Computed values

Within DD-PBE0, the N_O defect in amorphous InGaZnO4 (at an O site originally bonded to Ga at 1.89 Å, Zn at 1.95 Å, In at 2.12 Å) (remark: a learned potential made the glass; not checked against measurements, and a related check on crystals missed; a single hole may be bound too weakly; one site in one model; includes a lasting rearrangement of the glass) is found to have a donor ionization energy (+/0) of 1.38 eV and a (+/0) thermodynamic transition level above the valence band edge of 1.97 eV.